Computed values

geminally hydroxylated α-quartz SiO$_2$(0001) (9.7 silanols per nm²) after 3.5 OH per nm² have been replaced with Cl, A = 1.44 nm² per surface cell by r2SCAN+rVV10 => E$_{vac}$(modified) − E$_{vac}$(unmodified), each relative to the potential deep in the slab 0.13 eV